Formula  Space group  Functional  Result
KMnCl$_{2}$F  P4/mmm  r2SCAN+U shifted to the HSE06 gap  onset of direct absorption at 1 per μm 5.94 eV; calculated onset above band gap 0.46 eV; onset of direct absorption at 10 per μm 6.20 eV; direct absorption at 589 nm 0.00 per μm; efficiency of an ideal solar cell 0.5 μm thick by direct absorption 0.0 %
Y$_{6}$CTe$_{3}$S$_{2}$  C2/m  r2SCAN meta-GGA  bulk modulus 80 GPa